r2SCAN meta-GGA predicts that La on the Hf site (La<sub>Hf</sub>) in baddeleyite-type hafnium oxide (charge -1) has a 4th shortest La–O interatomic distance of 2.39 angstrom, a La–O stretching force constant for the 4th nearest O atom of 3.7 eV/Å², a d(La–O) for the 5th–6th nearest O atoms of 2.42 angstrom, a radial spring constant between lanthanum and the 5th to 6th closest oxygen atoms of 3.3 eV/Å², a 7th shortest La–O interatomic distance of 2.43 angstrom and a La–O stretching force constant for the 7th nearest O atom of 3.3 eV/Å².
GGA-PBEsol gives La on Zn's site in ZnInGaO4 (R3m) (ordered model, charge +1) (remark: its small supercell probably lowers the symmetry) a 5th shortest La–O interatomic distance of 2.54 angstrom and a La–O stretching force constant for the 5th nearest O atom of 2.1 eV/Å².
GGA-PBEsol gives La on the Mg site (La<sub>Mg</sub>) in magnesium oxide (MgO) (charge +1) an interatomic separation r(La-O) for the 6 O atoms closest to La of 2.26 angstrom and a La–O stretching force constant for the 6 nearest O neighbors of 8.1 eV/Å².
GGA-PBEsol gives La on the Al site (La<sub>Al</sub>) in α-alumina (neutral, La relaxed off the site) a La–O distance for the 3 nearest O atoms among the neighbors of La and of its initial site of 2.13 angstrom, a k<sub>stretch</sub>(La–O) for the 3 nearest O neighbouring La or its starting site of 14.7 eV/Å², a distance r(La–O) to the 4th–6th closest O (counting the neighbours of La and those of its starting position) of 2.48 angstrom and a La–O stretching force constant for the 4th to 6th nearest O among the neighbors of La and of its initial site of 2.6 eV/Å².